First-principles data

Task: estimate the rev-vdW-DF2 result for Mo(N(CH<sub>3</sub>)<sub>2</sub>)4(a) → Mo(N(CH<sub>3</sub>)<sub>2</sub>)3(a) + N(CH<sub>3</sub>)<sub>2</sub>(a) on Mo(321) at an Al precoverage of 5.4 nm⁻² (surface cell area 1.67 nm²).
Answer: Mo-N distance in the transition state (breaking bond) 3.10 Å, magnitude of the transition state's imaginary frequency (rigid slab) 30 cm-1, net Bader charge on the adsorbate in the transition state -1.57 e and zero-point correction to the forward barrier 0.00 eV

Q: What does HSE06 hybrid DFT give for the carbon-yttrium pair (C<sub>O</sub>–Y<sub>Zr</sub>) in monoclinic zirconium oxide (space group P2<sub>1</sub>/c, monoclinic) (charge 0, spin 1/2, on the O site with 3 Zr at a mean 2.09 Å, about C1 symmetry, nucleus: Zr with 7 O at 2.07 to 2.26 Å, 3.12 Å from the atom with the most spin) (remark: the isotropic part is numerically unsure by about 3 MHz; the isotropic part lacks core polarization)?
A: The isotropic ⁹¹Zr hyperfine coupling a is -8.30 MHz.

Q: What does r2SCAN meta-GGA give for the boron-sulfur pair (B<sub>C</sub>–S<sub>C</sub>) in 4H-silicon carbide (4H polytype, charge -1, on the C site with 4 Si at 1.88 to 1.90 Å and the C site with 4 Si at 1.89 Å, atom: S with 4 Si at 2.14 to 2.46 Å, part of the defect)?
A: The Bader charge of S (ground state) is -1.55 e.

Q: What does HSE06 at r²SCAN's lattice give for the gallium-nitrogen pair (Ga<sub>Sn</sub>–N<sub>O</sub>) in rutile stannic oxide (charge +4, C1 symmetry, local vibrational mode: the highest of 4 found about its light atoms) (remark: its lab check passed, but had no case like this)?
A: The harmonic wavenumber is 1373 cm-1.

Task: estimate the harmonic transition-state theory on optB88-vdW//rev-vdW-DF2 result for the reaction Al(EtCp)I2* → AlI2* + (EtCp)* on Al/Co-terminated CoAl(110) (remark: the same calculation in rev-vdW-DF2 missed its lab check on barriers; a bond is so stretched that an adsorbate may be little more than its pieces; an adsorbate's ring lies on the surface, and has nearly left its metal; the program warned about an electronic state; the barrier may be far too high, as the path may not begin at the reactant's lowest pose).
Answer: log10 of the forward rate constant in s⁻¹ (200 °C) -0.9, log10 of the forward rate constant in s⁻¹ (300 °C) 1.7 and log10 of the forward rate constant in s⁻¹ (400 °C) 3.5

Task: estimate the harmonic transition-state theory on RPBE//rev-vdW-DF2 result for the reaction Al(CH3)2Cl* → Al(CH3)Cl* + CH3* on Al/Ni-terminated NiAl(110) precovered with 7.5 Cl per nm² (0.94 nm² cell) (remark: only an estimate, as no saddle converged; may be too fast, as any rise to the separated fragments isn't counted).
Answer: log10 of the reaction probability per collision from the gas (300 °C, if the layer doesn't block it) -26.1

Q: What does transition-state theory with Eckart tunneling on ωB97M-V//ωB97X-D3(BJ) give for the vapor-phase conversion of TaI<sub>5</sub> and TiCl<sub>4</sub> into TaClI<sub>4</sub> and TiCl<sub>3</sub>I by exchange of ligands (remark: not checked against measurements; overstated, as the saddle lies below the reactants)?
A: The log10 of the reaction probability per collision (100 °C, high-pressure limit) is -4.2, the log10 of the reaction probability per collision (200 °C, high-pressure limit) is -4.6, the log10 of the reaction probability per collision (300 °C, high-pressure limit) is -4.9 and the log10 of the reaction probability per collision (400 °C, high-pressure limit) is -5.1.

Task: estimate the r²SCAN ΔSCF on r²SCAN+rVV10 geometries result for a surface Ti atom (bonded to H and 8 Si, and to Si of the adsorbate; level with the adsorbate-free surface's top heavy atom; one of 2 alike) beside reacted SiH3Cl (split into SiH3 (on Si and Ti) and Cl (on Ti)) on clean (001) face of TiSi<sub>2</sub> in the C54 structure (surface concentration Γ = 0.64 nm⁻²) (remark: its lab check passed, but had no case like this; the thin slab distorts; the surface is metastable, as it has a lower form; its calibration, in a metal, may not carry over; other products may be lower).
Answer: core-level Ti 2p3/2 binding energy (from the Fermi level, calibrated to one measured line) 453.88 eV

Task: estimate the DFT (PBEsol) result for magnesium and tungsten co-doped zinc blende AlN, 37.5 at.% Mg and 12.5 at.% W on the cation sublattice (σ = 0, single SQS configuration, Al<sub>24</sub>Mg<sub>18</sub>W<sub>6</sub>N<sub>48</sub>) (remark: not checked against measurements).
Answer: energy relative to the wurtzite phase 3.0 meV per formula unit

Q: What does TASK give for O vacancy with 2 added F atoms near the amorphous ZrO<sub>2</sub>/amorphous Al<sub>2</sub>O<sub>3</sub> interface (z = 0.1 Å into amorphous Al<sub>2</sub>O<sub>3</sub>, with z = 0 at interface 1) (remark: one site in one model; one charge is only metastable; the glass itself may hold the carrier; a nearby site is lower; a lower state of another sort isn't counted; includes a wider rearrangement of the stack; involves a charge at which the stack's own anions bond to each other; its depth differs with its charge; the same calculation in HSE06 missed its lab check)?
A: The transition level above valence band of amorphous ZrO2 (+2/0) is 0.00 eV.

Task: estimate the DFT (PBEsol) result for anatase-type TiO<sub>2</sub> containing 1 interstitial Li and 1 Ti-site La for every 16 formula units (stress-free P1 structure, lowest-energy arrangement identified, parent anatase axes, a ≤ b) (remark: not checked against measurements; includes local shifts around the defects).
Answer: mean polar displacement of Ti along a 0.014 Å, mean polar displacement of Ti along b 0.013 Å and mean polar displacement of Ti along c 0.001 Å

Task: estimate the HISS result for the carbon-nitrogen pair (C<sub>Ge</sub>–N<sub>Ge</sub>) in Ge (germanium) (total magnetization (μB): 0 for q = -1, 1 for q = -2, metastable minimum for q = -1) (remark: it has rearranged away from the named sites; one charge is never the lowest (negative U); such barriers missed their lab check, and real ones can be far lower).
Answer: classical capture barrier from the configuration-coordinate curves (electron capture at charge -1) 0.27 eV, Marcus capture barrier (electron capture at charge -1) 0.29 eV and Marcus capture barrier (hole capture at charge -2) 0.39 eV

Q: What does r2SCAN meta-GGA give for HfO<sub>2</sub>:(Ca,Nb) in the polar Pca2₁ phase, on 3.12% and 6.25% of cation sites respectively (mechanically free, single SQS configuration Hf<sub>29</sub>Nb<sub>2</sub>CaO<sub>64</sub>, uniform polarization flip, spacer layers turn polar and polar layers turn into spacers) (remark: not checked against measurements; another path to the same state is lower)?
A: The switching barrier is 55.6 meV per formula unit.

Task: estimate the HSE06 hybrid DFT result for interstitial Cu in anatase TiO2 (space group I41/amd) (in the lowest form on its migration path) (remark: not checked against measurements).
Answer: relaxation volume (charge +1, Fermi level at the valence band top) 6.5 Å³ and relaxation volume (charge +1, Fermi level at the conduction band bottom) 6.2 Å³

Q: What does TASK on r²SCAN geometries give for BP (F-43m) with Se on 3.12% of the P sites (1.3×10²¹ cm⁻³) (periodic array of neutral dopants, at the undoped r2SCAN lattice, no spin-orbit coupling) (remark: not checked against measurements)?
A: The dopant scattering potential for electrons (rms matrix element times cell volume, between states 0.69 Å⁻¹ apart and 0.04 eV from the band edge) is 7 eV Å³.

Task: estimate the LAK with a full core hole on r²SCAN geometries result for an O atom (neighbours Ga at 1.83 Å (which has 4 O), Zn at 1.95 Å (4 O), In at 2.08 Å (6 O); 1.52 Å from the defect) at an O vacancy (charge +2; the missing O was bonded to 2 In and 1 Ga; nearest metals Ga at 2.2 Å, In at 2.3 Å, In at 2.4 Å, Zn at 3.0 Å and In at 3.0 Å) in a-In–Ga–Zn–O with cation ratio In:Ga:Zn = 4:1:1 (remark: such values missed their lab check; a learned potential made the glass; includes a lasting rearrangement of the glass).
Answer: shift of the onset of the O K-edge absorption (relative to the same atom without the defect) 0.19 eV and shift of the centroid of the O K-edge absorption (relative to the same atom without the defect) 0.37 eV

Task: estimate the RPBE//rev-vdW-DF2 result for the reaction Zr(CH3O)(MeCp)* → Zr(CH3O)* + (MeCp)* on Al-terminated D023-ZrAl3(110) (remark: DFT didn't follow the whole path; the saddle is mainly another motion than the bond's breaking).
Answer: activation barrier from the adsorbed reactant 1.65 eV

Q: What does r2SCAN meta-GGA give for 1L-Ga<sub>2</sub>O<sub>3</sub> (α-In<sub>2</sub>Se<sub>3</sub> type) (sixfold-coordinated metals with the central anion layer centred (AbCaB stacking), FE lattice constants) (remark: not checked against measurements)?
A: The energy relative to the polar form is 129.73 meV per 5-atom cell.

Q: What does HSE06 on r²SCAN+rVV10 geometries give for layered hexagonal (held flat) AlN with Mg on 25% of the cation sites and Hf on 25% of the cation sites, with the dopants confined to every second basal plane (unstrained Al<sub>24</sub>Mg<sub>12</sub>Hf<sub>12</sub>N<sub>48</sub> supercell) (remark: not checked against measurements)?
A: The energy relative to the wurtzite phase is 44.2 meV per formula unit.

Task: estimate the HISS result for Pt on Si's site near the interface of pseudomorphic Si0.75Ge0.25 on Si(001) (Si side of interface 1, 1.9 Å in, site bound to 4 Si) (remark: one site in one model; one charge is only metastable).
Answer: transition level above valence band of Si0.75Ge0.25 (+2/+1) -0.19 eV and transition level above valence band of Si0.75Ge0.25 (-1/-2) 1.20 eV

Q: What does harmonic transition-state theory on r²SCAN+rVV10//rev-vdW-DF2 give for the reaction Si2H6* → 2 SiH3* on Si-terminated CoSi2(111) precovered with 3.4 acac per nm² (1.49 nm² cell, acac: acetylacetonate) (remark: the same calculation in rev-vdW-DF2 missed its lab check on clean surfaces' barriers; the layer has a lower arrangement that the search missed; the barrier may be too high, as the path starts above the reactants' lowest state; the surface itself rearranges; the layer rearranges into a higher form than its reference, and a lower one may exist; the barrier may be too low, as DFT didn't follow the whole path)?
A: The log10 of the forward rate constant in s⁻¹ (200 °C) is -7.3, the log10 of the forward rate constant in s⁻¹ (300 °C) is -4.0, the log10 of the forward rate constant in s⁻¹ (400 °C) is -1.7 and the log10 of the reaction probability per collision from the gas (300 °C, if the layer doesn't block it) is -16.9.

Task: estimate the PBEsol with a finer k-mesh on r²SCAN+rVV10 geometries result for the Ru/o-Hf<sub>0.5</sub>Zr<sub>0.5</sub>O<sub>2</sub>/Ru stack in short circuit ((111)-oriented Pca2_1 film, (0001)-oriented metal) (6 cation planes thick, ordered alloy, hcp Ru strained to fit the film, abrupt single-domain model, polarization counted from cubic fluorite, with Ge in place of all the outermost cations at its top interface, at the bottom electrode) (remark: the same calculation in r2SCAN+rVV10 missed its lab check; includes any change in the interface's bonding).
Answer: change in the electron barrier on polarization switching (pointing away from the electrode minus toward it) -0.19 eV

Task: estimate the r2SCAN meta-GGA result for an K atom dissolved interstitially in amorphous Ta<sub>4</sub>N (geometry-optimized from the largest cavities, site average) (remark: this method missed its lab check; a learned potential made the glass; some hops end in hardly any well; single hops understate the barrier to diffusion).
Answer: barrier of the easiest single hop 2.00 eV and solution energy at the easiest hop's saddle (against bulk K) 6.79 eV

Q: What does PBEsol on HSE06 geometries give for the hafnium-hydrogen pair (Hf<sub>Y</sub>–H<sub>i</sub>) in bixbyite yttrium(III) oxide (charge +1, spin 1/2, on the Y site with 6 O at a mean 2.28 Å, about C1 symmetry, nucleus: O with 4 Y at 2.26 to 2.33 Å and 1 H at 2.48 Å, 2.48 Å from the atom with the most spin) (remark: this charge is never the stable one)?
A: The isotropic ¹⁷O hyperfine coupling a is -10.4 MHz, the axial ¹⁷O hyperfine coupling b (A∥ = a + 2b) is -10.0 MHz, the quadrupole coupling eQVzz/h of ¹⁷O is -1.16 MHz and the net spin on the atom (in its Voronoi cell) is 0.063 electrons.

Q: What does HISS give for the vacancy-oxygen pair (V<sub>Ge</sub>–O<sub>i</sub>) in zinc-blende Si<sub>0.5</sub>Ge<sub>0.5</sub> (chemically ordered alloy, total spin moment of 0 μ_B in the 0 charge state and 1 μ_B in the -1 charge state, with the -1 state in a metastable geometry) (remark: this method missed its lab check)?
A: The transition level above valence band (0/-1) is 0.76 eV and the transition level below conduction band (0/-1) is 0.59 eV.

Q: What does r2SCAN meta-GGA give for an O atom (bonded to 1 In and 2 Ga; 2.76 Å from the defect) at an O vacancy holding one H (charge +1; as H on metal; the missing O was bonded to 2 In and 1 Ga; nearest metals Ga at 1.9 Å, In at 2.1 Å, In at 2.7 Å, In at 3.3 Å and In at 3.5 Å) in amorphous In-Ga oxide (In:Ga = 2:1) (remark: not checked against measurements; a learned potential made the glass; without the cell's charged background, about 0.2 eV higher per unit of positive charge; with the core hole its sign may differ)?
A: The initial-state O 1s binding-energy shift (relative to its element's mean in the defect-free film) is 0.31 eV and the initial-state O 1s binding-energy shift (relative to the same atom without the defect) is 0.11 eV.

Q: What does optB86b-vdW on r²SCAN geometries give for gold diffusion via vacancies in ScAl (space group Pm-3m, cubic) (on the Sc sublattice, in a pair with one Sc vacancy) (remark: not checked against measurements; the whole cell distorts, so it may depend on the cell's size; an upper bound; activation energies built on it missed their lab check)?
A: The migration barrier (in all three dimensions) is 1.18 eV and the top of the highest hop in which the guest moves (above the lowest guest-vacancy pair) is 0.75 eV.

Task: estimate the HSE06 on r²SCAN geometries result for Si-doped GaAlAs<sub>2</sub> (P-4m2, 1.4×10²¹ cm⁻³, 6.25% of As sites substituted) (long-range-ordered alloy, regularly spaced neutral dopants, constrained to the pristine r2SCAN cell, no SO coupling) (remark: not checked against measurements).
Answer: shift of the valence band edge on doping (aligned at the host's cores) 0.213 eV, spectral weight kept by the valence band edge 93 %, share of the valence band edge on Si 8.1 %, shift of the conduction band edge on doping (aligned at the host's cores) 0.100 eV, spectral weight kept by the conduction band edge 98 % and share of the conduction band edge on Si 1.8 %

Q: What does rev-vdW-DF2 give for the reaction Ir(CH2CHCHCH2)(Cp)* + O* → Ir(CH2CHCHCH2)* + cyclo[CH(O)CHCHCHCH]* on Ir(100) (remark: this method puts whole depositions too far uphill)?
A: The reaction energy (each species adsorbed separately) is -3.67 eV.

Task: estimate the r2SCAN meta-GGA result for an In atom (bonded to 5 O; 3.73 Å from the defect) at an O vacancy holding one H (charge +1; as H on metal; the missing O was bonded to 1 In and 2 Ga; nearest metals Ga at 1.7 Å, Ga at 2.1 Å, In at 2.5 Å, Ga at 3.0 Å and Zn at 3.6 Å) in a-In–Ga–Zn–O with cation ratio In:Ga:Zn = 3:2:1 (remark: not checked against measurements; a learned potential made the glass; without the cell's charged background, about 0.2 eV higher per unit of positive charge; with the core hole its sign may differ).
Answer: initial-state In 1s binding-energy shift (relative to its element's mean in the defect-free film) -0.08 eV and initial-state In 1s binding-energy shift (relative to the same atom without the defect) -0.20 eV

Task: estimate the r²SCAN+rVV10 result for a wurtzite GaN (0001) slab model (space group P63mc, 7 cation layers, no substrate) (2×2 periodicity with 3 × (OH⁻ on the positive-polarization face + H⁺ on the negative-polarization face), In_Ga doping of 1 per 35 Å² cell in the outermost cation layer at the negative-polarization face) (remark: not checked against measurements).
Answer: mean effective coordination number of In 4.0, mean bond length of In 2.084 Å, mean Bader charge of In 1.58 e and mean change in the bond vectors far from the dopants 0.00 Å

Q: What does harmonic transition-state theory on rev-vdW-DF2 give for the reaction Co(iPr-dad)2* → Co(iPr-dad)* + iPr-dad* on Co/Si-terminated CoSi(100) precovered with 15.4 Si per nm² (1.56 nm² cell, iPr-dad: 1,4-diisopropyl-1,4-diazabutadiene) (remark: this method missed its lab check on clean surfaces' barriers; the barrier may be far too high, as the path may not begin at the reactant's lowest pose; the surface itself rearranges; the layer is metastable; only an estimate, as no saddle converged)?
A: The log10 of the reaction probability per collision from the gas (300 °C) is 0.0.